First-principles data

Ba2CrRuO6 in P63mc, No. 186, transition: Curie
functional: PBE linear response, Monte Carlo
T_C (linear response): 701 K

PrMnCo4 in P-6m2, No. 187, transition: Curie
functional: r2SCAN linear response, Monte Carlo
T_C (linear response): 1484 K

L10 FeNi in P4/mmm, transition: Curie
functional: PBE linear response, Monte Carlo
T_C (linear response): 1126 K
measured: FeNi (Fm-3m): Curie temperature = 500 °C, or 773 K (nominal composition, typical value)

MnCoPtAl in F-43m, No. 216, transition: Curie
functional: r2SCAN linear response, Monte Carlo
T_C (linear response): 1114 K